DFT results

compound; space group; case; method; remark; result
HfCuGa2; P4/mmm; -; r²SCAN; -; calculated band gap 0.00 eV
CdZn2Se3; P3m1; 3 GPa; QSGW; -; calculated smallest direct gap 2.594 eV
NaIn2Br3; Immm; -; PET-MAD-S 1.6 (machine-learned potential); -; volume 33.0 Å³ per atom
Nb3Ru2Mo2; R-3m; -; PBEsol; -; volume 15.6 Å³ per atom
Ba2LuO3F; P4/nmm; -; r²SCAN; -; electron effective mass 0.67 electron masses
AlB4N5; I-4; 8 GPa; PBEsol; -; calculated smallest direct gap 4.523 eV
Zn2BiSbO6; R-3; -; PBEsol+U+D3(BJ); without LO-TO splitting; highest zone-center phonon 648 cm⁻¹
GeSeS; P2/m; -; LDA; doubtful: it includes the strain energy of another functional's geometry; formation energy -0.25 eV per atom
TaAuAl; I4mm; -; r²SCAN; -; "density 13.62 g/cm³; mean distance to the nearest neighbour 2.732 Å; lattice constant a 2.975 Å; lattice constant c 11.15 Å; mean distance from the Ta site to its 12 nearest neighbours 2.903 Å"
BaMg3La2; P4/mmm; uniaxial ε_[110] = -4.5%, ε_⊥ = 0; PBEsol; -; calculated band gap 0.00 eV
ordered Mg0.4Cd0.6S0.8Se0.2; R3m; -0.75% isotropic strain within the (10-10) plane; TASK; -; calculated band gap 2.74 eV
ordered Mg0.5Zn0.25Cd0.25Te; Pm; -; PBEsol; -; electron effective mass 0.13 electron masses